DFT results

| Formula | Case | Functional | Remark | Highest harmonic LVM wavenumber of the defect in a rigid host [cm⁻¹] | Bader charge of that Cl [e] |
|---|---|---|---|---|---|
| chlorine interstitial defect in amorphous In-Ga-Zn oxide of metal composition In:Ga:Zn = 2:1:2 | charge -1, as a chloride ion, with Cl bonded to Zn at 2.57 Å, Ga at 2.60 Å, Zn at 2.63 Å, In at 2.66 Å, In at 2.98 Å | r2SCAN | a learned potential made the glass | 256 | -0.70 |